At the hybrid DFT (HSE06) level, Cs$_2$SI$_2$Br$_4$ (I4/mmm) shows a volume of 39 Å³/atom. At the DFT (r2SCAN) level, Fe2PtAgNi4 (P4/mmm) shows a volume of 12 Å³/atom.